crystal & space group & functional & lowest ω$_{opt}$(Γ) (< 0 if imaginary) [cm⁻¹] \\
\hline
hafnium digermanide & Fddd, orthorhombic & PET-OMat-S (machine-learned potential) & 90.24 \\